Computed values

| crystal | space group | system | functional | remark | result |
|---|---|---|---|---|---|
| Ba-Cu compound BaCu | P6₃/mmc | r2SCAN-relaxed structure | PBEsol + Boltzmann transport with a constant mean free path | the same calculation in r2SCAN missed its lab check; without dispersion, so weakly bound layers or chains may lie too far apart | apparent carrier conc. n_Hall at 295 K (from magnitude of avg. RH) 0.769 ×10²² cm⁻³; Hall mobility per nanometre of carrier mean free path (T = 295 K) 2.50 cm²/(V s) |
| fluorinated wurtzite ZnO(101̄0) with 11.9 F/nm² | - | reaction Zn(CO)* + 2 F* → Zn vacancy + ZnF2(CO)(g) at a top Zn atom (originally bonded to 4 F and 1 O), surface unit cell of 1.34 nm² | RPBE//r2SCAN+rVV10 | not checked against measurements; the surface is metastable, as it has a lower form | energy required for desorption of the etch product 1.11 eV |
| BHN(C(CH₃)(NCH₃))(CH₃) on Co(0001) | - | - | rev-vdW-DF2 | - | q_Bader(ads) -0.58 e; work function change upon adsorption at one adsorbate per 0.85 nm² -1.40 eV; highest harmonic vibrational frequency of the adsorbate 3028 cm^-1 |
| α-quartz SiO₂(0001) slab with a geminal hydroxyl coverage of 9.7 OH/nm² | - | ordered monolayer of the silanetriol C12H25F3O3Si (O-H* + R-Si(OH)3 → O-Si(OH)2R* + H2O, R = 12,12,12-trifluorododecyl) | r2SCAN+rVV10 on rev-vdW-DF2 geometries | this kind of calculation missed its lab check; the silanes aren't cross-linked; at one density or more, includes a rearrangement of the surface | packing density with the lower energy per molecule (3.25 vs. 4.87) 4.87 molecules/nm² |
| SiF₂N(CH₃)₂* ⟶ SiFN(CH₃)₂* + F* at the Si-terminated (011) facet of IrSi (lattice constants b < a < c) | - | - | harmonic transition-state theory on RPBE//rev-vdW-DF2 | - | log10(kf/s⁻¹) at 200 °C 4.9; log10(kf/s⁻¹) at 300 °C 6.2; log10(kf/s⁻¹) at 400 °C 7.2; log10 of the site-normalized backward rate constant in s⁻¹ at unit coverages, 300 °C 3.7 |
| gas-phase reaction Hacac → CH3CCC(CH3)O + H2O | - | Hacac: acetylacetone (enol) | ωB97M(2)//PBE0-D3(BJ) | the same calculation in ωB97M-V missed its lab check on main-group barriers | activation enthalpy at 298 K (one step) 370.2 kJ mol⁻¹ |
| noncentrosymmetric orthorhombic Pca2₁ polymorph of HfO₂ | - | coherent (nucleation-free) switching via the tetragonal phase, (101) film, +1% biaxial strain | r2SCAN+rVV10 | not checked against measurements | energy barrier to polarisation reversal, ΔEb 79.3 meV per formula unit; spontaneous polarization Ps (half the switched charge along c) 51.6 μC/cm²; spontaneous polarization Ps perpendicular to the film plane 36.8 μC/cm² |
| O₃ on the clean bixbyite Y₂O₃(111) surface | - | molecular adsorption, coverage 0.52 nm⁻² | r2SCAN+rVV10 | the gap nearly closes, so it's sensitive to the cell and method | minimum O-Y distance between adsorbate O and surface Y 2.44 angstrom; largest change in O–O bond distance upon adsorption 0.145 angstrom |
| Pd grown pseudomorphically on the clean TiC(100) surface | - | - | r2SCAN+rVV10 | this method missed its lab check on wetting; this method wrongly makes the bulk metal magnetic | wetting energy per atom for monolayer 1 (relative to unstrained bulk metal, negative if wetting is favorable) 0.22 eV; differential formation energy per atom of monolayer 2 (reference: unstrained bulk metal) 0.08 eV; differential formation energy per atom of monolayer 3 (reference: unstrained bulk metal) 0.01 eV; surface energy change Δγ at 1 ML, with the film metal referenced to its bulk 0.38 J/m^2 |
| bare monoclinic ZrO2(-111) | - | N atom (in C2H6N; bonded to 2 C, and to Zr of the surface) of the adsorbed product of the step Hf(NMe2)4 → Hf(NMe2)3* + NMe2*, coverage 0.75 per nm² | HSE06 ΔSCF on r2SCAN+rVV10 geometries | not checked against measurements; the product may have lower forms | N 1s ΔBE (ref.: N bound to 2 C and 1 Hf in gaseous Hf[N(CH3)2]4) -1.07 eV |
| pristine Ru(0001) | - | reaction Hf(NEtMe)4 → C12H31HfN4* + H* (by C-H scission; Hf(NEtMe)4 = tetrakis(ethylmethylamido)hafnium) at a full inhibitor layer of butanethiol (bound by BuSH → C4H9S* + ½ H2; 5.7 per nm²), less one molecule per cell,, 1.57 nm² surface unit cell | r2SCAN+rVV10 | - | partial charge of the reacting Ru atom at the transition state from Bader analysis 0.10 e; partial charge of the reacting C atom at the transition state from Bader analysis -0.17 e; partial charge of the reacting H atom at the transition state from Bader analysis -0.06 e |
| Cr/1H-MoSe₂ monolayer with one upper-face Se monovacancy (one Cr atom, no substrate) | - | at the transition state for crossing the sheet | r2SCAN+rVV10 | - | z (mid-plane of the sheet = 0) 0.51 angstrom; Bader charge on the Cr atom 0.79 e; Hirshfeld spin moment of Cr 2.33 Bohr magnetons; total spin moment M_tot 2 Bohr magnetons; minimum Cr–Se separation 2.29 angstrom; minimum Cr–Mo separation 2.31 angstrom |
| an adlayer of OH on Si-terminated CoSi2(111) | - | 1.12 nm² cell | RPBE//rev-vdW-DF2 | not checked against measurements | integral formation energy per adsorbate at 0.9 nm⁻², H₂O(g)/H₂(g) references -0.38 eV |
| Si(001)-2×1 with H background coverage around the reaction site and one Ga atom just beneath that site | - | reaction SiH2Cl2(g) → SiH2Cl* + Cl* (dissociative adsorption) at the two atoms of one dimer (bare Si and bare Si), surface cell area 2.36 nm² | transition-state theory on rev-vdW-DF2//r2SCAN+rVV10 | r2SCAN+rVV10 missed its lab check on barriers | lg(r/s⁻¹) per free surface site, gas → TS, 1 Torr, 400 °C 1.1; lg(r/s⁻¹) per free surface site, gas → TS, 1 Torr, 600 °C 1.3; lg(r/s⁻¹) per free surface site, gas → TS, 1 Torr, 800 °C 1.4; lg(r/s⁻¹) per free surface site, gas → TS, 1 Torr, 1000 °C 1.6; log10(k/s⁻¹) from the adsorbed state at 400 °C 9.3; log10(k/s⁻¹) from the adsorbed state at 600 °C 9.9 |
| tetragonal P42/nmc Hf₀.₅Zr₀.₅O₂ with Ge substituting 9.38% of the cations | - | fully relaxed, single Zr₁₅Hf₁₄Ge₃O₆₄ SQS | r2SCAN+rVV10 | not checked against measurements; the tetragonal cell is distorted, and is tetragonal only on average | one third of the trace of the optical dielectric tensor 4.83 |
| hydrogenated a-C containing 36 atom % H (C₉₆H₅₄ supercell) | - | one Ne atom, min.-energy site, 1 cell, d(center–nearest atom) = 2.61 Å in pristine glass, min. contact d(Ne···H) = 2.61 Å | rev-vdW-DF2 on r2SCAN+rVV10 geometries | not checked against measurements; the glass is a bond-switching model | solution energy (relative to the free gas, negative if bound) -0.12 eV |
| Ir(111), with a quarter layer of O in fcc hollows (2×2) | - | O atom (in OH; bonded to H, and to Ir of the surface) of reacted acetic acid (split into C2H3O (on Ir and O) and OH (on Ir)), coverage 0.98 per nm² | r2SCAN ΔSCF on r2SCAN+rVV10 geometries | not checked against measurements; other products may be lower | XPS chemical shift of O 1s vs. O bonded to H and C in the free AcOH molecule, corrected by adding the adsorbate-free surface's work function -4.89 eV; initial-state part of the O 1s shift (relative to O bonded to H and C in gaseous AcOH, after adding the adsorbate-free surface's work function) -0.52 eV; final-state (screening) part of the O 1s shift (relative to O bonded to H and C in gaseous AcOH, after adding the adsorbate-free surface's work function) -4.37 eV |
| amorphous In-Ga-Zn-O (In:Ga:Zn = 1:1:2) | - | O atom (bonded to 1 In, 1 Ga and 1 Zn at 1.84 to 2.09 Å), non-defective cell, melt-quench realization 1 | HSE06 on r2SCAN geometries | such values missed their lab check; a learned potential made the glass | ¹⁷O quadrupolar coupling constant C_Q 6.14 MHz |
| gas-phase dissociative electron attachment e⁻ + ZrF2(NMe2) → ZrF(NMe2)⁻ + F | - | - | ωB97M-V//ωB97X-D3(BJ) | not checked against measurements | thermodynamic threshold energy at 0 K 6.29 eV |
| V_O in amorphous In-Zn-O (In:Zn = 1:2 at. ratio) | - | sample #2, 156 atoms | HSE06 + transition-state theory with r2SCAN prefactors | a learned potential made the glass; not checked against measurements; corrected for the glass's own relaxation | Ea(D) of the defect (q = +2, 100–400 °C) 1.14 eV; log10 of the pre-exponential factor of the diffusion coefficient in cm²/s, q = +2, from 100 to 400 °C -0.5 |
| bare TiN(100) | - | ordered monolayer of the phosphonic acid C10H6F17O3P (R-PO(OH)2 → RPO3* + H2, R = 1H,1H,2H,2H-perfluorodecyl), 3.2 molecules per nm², 2 per cell | optB88-vdW on rev-vdW-DF2 geometries | not checked against measurements; noisy by about 0.05 eV | substrate work function before coating 3.19 eV |
| Mg on the Zn site at the 180° domain boundary on the (213̄0) plane in wurtzite ZnO | - | IDB* wall with one kink per 2.5 unit cells, moving by kink propagation, q = 0, wall area per defect 89 Å² | PBEsol on r2SCAN+rVV10 geometries | not checked against measurements | Eb to the domain wall (positive if attractive) 0.013 eV; absolute domain-to-domain energy difference of the defect 0.001 eV |
| gas-phase reaction Ti(C5Me5)(NMe2)3 → Ti(C5Me5)H(NMe2)2 + MeN=CH2 | - | - | transition-state theory on PBE0-D3(BJ) | not checked against measurements | log10 of the HPL rate constant k∞ in s⁻¹ at 200 °C -10.6; log10 of the HPL rate constant k∞ in s⁻¹ at 300 °C -6.6; log10 of the HPL rate constant k∞ in s⁻¹ at 400 °C -3.7 |
| breakdown of P2 already adsorbed on mixed aluminum/cobalt-terminated CoAl(110) into 2 adsorbed phosphorus atoms | - | - | harmonic transition-state theory on r2SCAN+rVV10//rev-vdW-DF2 | the same calculation in rev-vdW-DF2 missed its lab check on barriers; the saddle has no imaginary mode on a rigid slab; the slab's lower magnetic state isn't used | log10(kf/s⁻¹) at 200 °C 9.8; log10(kf/s⁻¹) at 300 °C 10.3; log10(kf/s⁻¹) at 400 °C 10.7; log10 of the site-normalized backward rate constant in s⁻¹ at unit coverages, 300 °C 3.4 |
| InGaZnO₄ in a low-density amorphous state at 5.53 g/cm³ | - | O atom (bonded to 1 In, 1 Ga and 1 Zn; 2.65 Å from the defect) at an O vacancy (charge 0; the missing O was bonded to 1 In and 2 Ga; nearest metals Ga at 1.5 Å, In at 1.7 Å, Ga at 2.5 Å, Zn at 3.3 Å and In at 3.4 Å) | HSE06 on r2SCAN geometries | such values missed their lab check; a learned potential made the glass | ¹⁷O quadrupolar coupling constant C_Q 5.06 MHz |
| CCHCHC adsorbed on the Rh(111) surface precovered with 3.0 × 10^14 I atoms/cm² | - | 1.01 nm² surface supercell | rev-vdW-DF2 | this method missed its lab check on clean surfaces | reaction energy of formation from gaseous CH₄ and gaseous H₂ 4.16 eV; E_ads − E_ads(clean surface), positive if weaker 0.19 eV |
| zinc-blende SiGe | F-43m | vacancy of Ge next to interstitial F, an ordered alloy, net spin 0 μB at charge +1 and 1 μB at charge 0 | DD-r2SCAN | the same atoms are lower as another defect; one charge is never the lowest (negative U); such values missed their lab check | vertical optical emission energy, conduction band to defect, charge +1 before capture 0.85 eV; vertical photoionization energy for hole emission from charge state +1 0.25 eV |
| amorphous oxide of In and Ga in the atomic ratio 1:1 | - | O atom (bonded to 3 In and 1 Ga at 1.85 to 2.28 Å), non-defective cell, melt-quench realization 4 | LAK on r2SCAN geometries | such values missed their lab check; a learned potential made the glass | ¹⁷O quadrupolar coupling constant C_Q -1.93 MHz |
| otherwise hydrogen-covered germanium (110) surface | - | reaction SnH3* → SnH* + H2(g) (elimination from an adsorbed fragment; the group's H leaves with one of its own H atoms) at two bonded surface atoms (Ge-SnH3 and Ge-H), surface cell area 1.36 nm² | rev-vdW-DF2//r2SCAN+rVV10 | not checked against measurements; the surface rearranged as it relaxed | reaction energy to the separated products 0.18 eV; ΔE_rxn (adsorbed products, before desorption) 0.13 eV; energy required to desorb the gaseous product 0.05 eV |
| amorphous Al₂O₃ at a coverage of 7.2 OH/nm² after conversion of one O-H* site to O-Ru(EtCp)* by Ru(EtCp)₂ with release of EtCpH | - | reaction Ru(EtCp)* + H2 → RuH* + EtCpH, 1.11 nm² surface unit cell | ωB97M-V//r2SCAN+rVV10 | not checked against measurements; a lower path may exist; a structure isn't fully relaxed; one patch of a glass that a learned potential made; the reference surface relaxed to a lower form; the slab has a lower form | transition-state energy relative to the separated reactants 1.24 eV |
| intralayer Co interstitial in free-standing monolayer 2H-WSe₂ | - | - | rev-vdW-DF2 | the same atoms are lower as another defect; such values missed their lab check | (+1/0) defect level above the top of the valence band 0.04 eV; (+1/0) defect level below the bottom of the conduction band 1.55 eV; Fermi-level position of the +1/0 charge-state transition, with the vacuum level as zero -5.27 eV; (0/-1) defect level above the top of the valence band 0.77 eV; (0/-1) defect level below the bottom of the conduction band 0.83 eV; Fermi-level position of the 0/-1 charge-state transition, with the vacuum level as zero -4.54 eV |
| sinoite (disilicon dinitride oxide) | - | Fᵢ diffusion, path: the lowest for long-range travel along one line, charge -1 | hybrid DFT (HSE06) | not checked against measurements | migration barrier 0.97 eV; activation volume for migration (positive when the barrier increases with pressure) 1.6 Å^3; ∂Em/∂ε_biax in the (001) plane, tensile strain positive -39 meV/%; slope of the hopping barrier versus tensile strain for uniaxial loading along [100] -67 meV/% |